Computed values

[ωB97M-V/SMD//B3LYP-D4] H3O⁺-assisted Si–O bond cleavage by H3PO4 in the low-k organosilicate cluster model Si(CH3)(OH)2-OSiH3 in aqueous solution, 3 additional explicit water molecules, 1 M preassociated etchant, associative pathway (remark: this method missed its lab check): gas-phase electronic part of the Gibbs energy barrier at 25 °C = 5.6 kJ/mol, continuum solvation part of the Gibbs energy barrier at 25 °C = 6.0 kJ/mol, zero-point part of the Gibbs energy barrier at 25 °C = 4.7 kJ/mol, thermal enthalpy part of the Gibbs energy barrier at 25 °C = -3.5 kJ/mol, entropic (-TΔS) part of the Gibbs energy barrier at 25 °C = 62.5 kJ/mol
[ωB97M-V/SMD//B3LYP-D4] GeH(GeH3)F-H oxidation at the Ge-H bond (Ge cluster model, oxidant: H2O2, solvent: water), 1 M etchant, +3 explicit H2O, multi-step oxidation (remark: this method missed its lab check; probably too high, as this functional overestimates saddles with a long O-O bond; ωB97M-V's barriers for Ge and SiGe are far above those from measured etch rates): gas-phase electronic part of the Gibbs energy barrier at 25 °C = 78.7 kJ/mol, continuum solvation part of the Gibbs energy barrier at 25 °C = 12.5 kJ/mol, zero-point part of the Gibbs energy barrier at 25 °C = 0.1 kJ/mol, thermal enthalpy part of the Gibbs energy barrier at 25 °C = 0.2 kJ/mol, entropic (-TΔS) part of the Gibbs energy barrier at 25 °C = 52.6 kJ/mol
[ωB97M-V/SMD//B3LYP-D4] the aqueous cleavage of the Si-O bond of Si(OSi(OH)3)2(OH)-OSi(OH)3 (a cluster model of SiO2) by HF2⁻, 3 further explicit waters, etchant at 1 mol/L, associative path (remark: this method missed its lab check): gas-phase electronic part of the Gibbs energy barrier at 25 °C = 43.0 kJ/mol, continuum solvation part of the Gibbs energy barrier at 25 °C = 5.1 kJ/mol, zero-point part of the Gibbs energy barrier at 25 °C = -0.3 kJ/mol, thermal enthalpy part of the Gibbs energy barrier at 25 °C = -3.1 kJ/mol, entropic (-TΔS) part of the Gibbs energy barrier at 25 °C = 7.5 kJ/mol
[ωB97M-V/SMD//B3LYP-D4] the aqueous cleavage of the Ge-O bond of Ge(OH)3-OSi(OH)3 (a cluster model of SiGe's oxide) by HCl, 3 further explicit waters, etchant at 1 mol/L, its parts already together, associative path (remark: this method missed its lab check): gas-phase electronic part of the Gibbs energy barrier at 25 °C = -129.8 kJ/mol, continuum solvation part of the Gibbs energy barrier at 25 °C = 91.6 kJ/mol, zero-point part of the Gibbs energy barrier at 25 °C = 8.9 kJ/mol, thermal enthalpy part of the Gibbs energy barrier at 25 °C = 1.7 kJ/mol, entropic (-TΔS) part of the Gibbs energy barrier at 25 °C = 51.0 kJ/mol
[ωB97M-V/SMD//B3LYP-D4] the aqueous cleavage of the Ge-Si bond of Ge(OSiH3)2(SiH3)-SiH3 (a cluster model of SiGe under its native oxide) by OH⁻, 3 further explicit waters, etchant at 1 mol/L, associative path (remark: this method missed its lab check; rough, as its top isn't a saddle; ωB97M-V's barriers for Ge and SiGe are far above those from measured etch rates): gas-phase electronic part of the Gibbs energy barrier at 25 °C = 92.2 kJ/mol, continuum solvation part of the Gibbs energy barrier at 25 °C = -5.7 kJ/mol, zero-point part of the Gibbs energy barrier at 25 °C = -8.8 kJ/mol, thermal enthalpy part of the Gibbs energy barrier at 25 °C = 1.2 kJ/mol, entropic (-TΔS) part of the Gibbs energy barrier at 25 °C = -4.8 kJ/mol
[ωB97M-V/SMD//B3LYP-D4] Si–N bond cleavage in Si(OH)3-NHBH2 (a cluster model of SiBN) by H3PO4 in aqueous solution, adduct-free direct pathway, 1 M etchant, 3 added explicit waters (remark: this method missed its lab check; ωB97M-V's Si-N barriers are far below those from measured etch rates): gas-phase electronic part of the Gibbs energy barrier at 25 °C = -46.2 kJ/mol, continuum solvation part of the Gibbs energy barrier at 25 °C = 74.3 kJ/mol, zero-point part of the Gibbs energy barrier at 25 °C = 13.7 kJ/mol, thermal enthalpy part of the Gibbs energy barrier at 25 °C = -2.8 kJ/mol, entropic (-TΔS) part of the Gibbs energy barrier at 25 °C = 60.4 kJ/mol
[ωB97M-V/SMD//B3LYP-D4] splitting of the germanium–hydrogen bond of Ge(SiH3)2(OH)–H (a cluster mimicking SiGe) by the HF2⁻ anion in water, adduct-free direct pathway, 1 M etchant, 3 added explicit waters (remark: this method missed its lab check; ωB97M-V's barriers for Ge and SiGe are far above those from measured etch rates): gas-phase electronic part of the Gibbs energy barrier at 25 °C = -0.5 kJ/mol, continuum solvation part of the Gibbs energy barrier at 25 °C = 57.8 kJ/mol, zero-point part of the Gibbs energy barrier at 25 °C = -0.1 kJ/mol, thermal enthalpy part of the Gibbs energy barrier at 25 °C = 1.2 kJ/mol, entropic (-TΔS) part of the Gibbs energy barrier at 25 °C = 50.9 kJ/mol
[ωB97M-V/SMD//B3LYP-D4] the aqueous cleavage of the Si-O bond of Si(OSiH3)2(OH)-OSiH3 (a cluster model of SiO2) by H3PO4, 3 further explicit waters, etchant at 1 mol/L, associative path (remark: this method missed its lab check): gas-phase electronic part of the Gibbs energy barrier at 25 °C = -28.7 kJ/mol, continuum solvation part of the Gibbs energy barrier at 25 °C = 21.8 kJ/mol, zero-point part of the Gibbs energy barrier at 25 °C = 14.6 kJ/mol, thermal enthalpy part of the Gibbs energy barrier at 25 °C = -5.7 kJ/mol, entropic (-TΔS) part of the Gibbs energy barrier at 25 °C = 72.6 kJ/mol
[ωB97M-V/SMD//B3LYP-D4] aqueous cleavage of the Si-O bond of SiF3-OAs(OH)2 (a cluster model of arsenic-doped oxide) by F⁻, 3 added explicit waters, c(etchant) = 1 mol/L, along the associative path (remark: this method missed its lab check): gas-phase electronic part of the Gibbs energy barrier at 25 °C = 114.9 kJ/mol, continuum solvation part of the Gibbs energy barrier at 25 °C = -74.5 kJ/mol, zero-point part of the Gibbs energy barrier at 25 °C = -8.0 kJ/mol, thermal enthalpy part of the Gibbs energy barrier at 25 °C = -7.2 kJ/mol, entropic (-TΔS) part of the Gibbs energy barrier at 25 °C = 14.7 kJ/mol
[ωB97M-V/SMD//B3LYP-D4] NH3-facilitated water attack on cluster-modeled SiO2 (Si(OSiH3)2F-OSiH3) with Si-O bond rupture in an aqueous medium, 3 added explicit waters, c(etchant) = 1 mol/L, along the associative path (remark: this method missed its lab check): gas-phase electronic part of the Gibbs energy barrier at 25 °C = -26.4 kJ/mol, continuum solvation part of the Gibbs energy barrier at 25 °C = 3.9 kJ/mol, zero-point part of the Gibbs energy barrier at 25 °C = 12.0 kJ/mol, thermal enthalpy part of the Gibbs energy barrier at 25 °C = -4.7 kJ/mol, entropic (-TΔS) part of the Gibbs energy barrier at 25 °C = 69.9 kJ/mol
[ωB97M-V/SMD//B3LYP-D4] the aqueous cleavage of the Al-N bond of Al(OH)2(H2O)-NHAl(OH)2(H2O) (a cluster model of AlN) by water (helped by NH3), 3 further explicit waters, etchant at 1 mol/L, hydrolysis (remark: this method missed its lab check; the metal has fewer neighbors than in many solids, so may react far more easily than its film; the metal may hold too few waters; ωB97M-V's barriers on metals are below measured ones; forms with a further bridge, which can be much lower, were left out): gas-phase electronic part of the Gibbs energy barrier at 25 °C = 53.0 kJ/mol, continuum solvation part of the Gibbs energy barrier at 25 °C = 9.7 kJ/mol, zero-point part of the Gibbs energy barrier at 25 °C = -10.1 kJ/mol, thermal enthalpy part of the Gibbs energy barrier at 25 °C = -1.5 kJ/mol, entropic (-TΔS) part of the Gibbs energy barrier at 25 °C = 1.7 kJ/mol
[ωB97M-V/SMD//B3LYP-D4] Si nitride Si-N bond cleavage by HF2⁻ (SiH(OH)2-NHSiH3 cluster, aqueous phase), 3 added explicit waters, c(etchant) = 1 mol/L, along the associative path (remark: this method missed its lab check; ωB97M-V's Si-N barriers are far below those from measured etch rates): gas-phase electronic part of the Gibbs energy barrier at 25 °C = -61.9 kJ/mol, continuum solvation part of the Gibbs energy barrier at 25 °C = 42.6 kJ/mol, zero-point part of the Gibbs energy barrier at 25 °C = 14.9 kJ/mol, thermal enthalpy part of the Gibbs energy barrier at 25 °C = -6.2 kJ/mol, entropic (-TΔS) part of the Gibbs energy barrier at 25 °C = 66.8 kJ/mol
[ωB97M-V/SMD//B3LYP-D4] Si–O bond cleavage in SiH(OH)2–OSiH3 (HSQ cluster model) by H2O in aqueous solution, in neat water with 3 additional explicit waters, associative route (remark: this method missed its lab check): gas-phase electronic part of the Gibbs energy barrier at 25 °C = 13.0 kJ/mol, continuum solvation part of the Gibbs energy barrier at 25 °C = 8.1 kJ/mol, zero-point part of the Gibbs energy barrier at 25 °C = 12.8 kJ/mol, thermal enthalpy part of the Gibbs energy barrier at 25 °C = -5.0 kJ/mol, entropic (-TΔS) part of the Gibbs energy barrier at 25 °C = 54.0 kJ/mol
[ωB97M-V/SMD//B3LYP-D4] the aqueous cleavage of the Ta-O bond of TaO(OH)2-OTaO(OH)2 (a cluster model of Ta2O5) by NH3, 3 further explicit waters, etchant at 1 mol/L, a path on which the metal first binds the new group (remark: this method missed its lab check; the metal has fewer neighbors than in many solids, so may react far more easily than its film; the metal may hold too few waters; ωB97M-V's barriers on metals are below measured ones; forms with a further bridge, which can be much lower, were left out): gas-phase electronic part of the Gibbs energy barrier at 25 °C = 33.7 kJ/mol, continuum solvation part of the Gibbs energy barrier at 25 °C = 27.6 kJ/mol, zero-point part of the Gibbs energy barrier at 25 °C = 3.4 kJ/mol, thermal enthalpy part of the Gibbs energy barrier at 25 °C = -3.2 kJ/mol, entropic (-TΔS) part of the Gibbs energy barrier at 25 °C = 5.9 kJ/mol
[ωB97M-V/SMD//B3LYP-D4] cleavage of the Si–O bond in Si(OH)F2-OH by aqueous HF, 3 added explicit waters, c(etchant) = 1 mol/L, along the associative path (remark: this method missed its lab check): gas-phase electronic part of the Gibbs energy barrier at 25 °C = 25.7 kJ/mol, continuum solvation part of the Gibbs energy barrier at 25 °C = -47.2 kJ/mol, zero-point part of the Gibbs energy barrier at 25 °C = 4.6 kJ/mol, thermal enthalpy part of the Gibbs energy barrier at 25 °C = -1.0 kJ/mol, entropic (-TΔS) part of the Gibbs energy barrier at 25 °C = 49.7 kJ/mol
[ωB97M-V/SMD//B3LYP-D4] splitting of the silicon–nitrogen bond of Si(OH)2-NH in the Si(OH)2NH(SiH2NH)2 ring, a molecular model of silicon nitride, on reaction with H3PO4 in water, 3 added explicit waters, c(etchant) = 1 mol/L, along the associative path (remark: this method missed its lab check; ωB97M-V's Si-N barriers are far below those from measured etch rates): gas-phase electronic part of the Gibbs energy barrier at 25 °C = -71.4 kJ/mol, continuum solvation part of the Gibbs energy barrier at 25 °C = 23.8 kJ/mol, zero-point part of the Gibbs energy barrier at 25 °C = 16.5 kJ/mol, thermal enthalpy part of the Gibbs energy barrier at 25 °C = -4.8 kJ/mol, entropic (-TΔS) part of the Gibbs energy barrier at 25 °C = 66.3 kJ/mol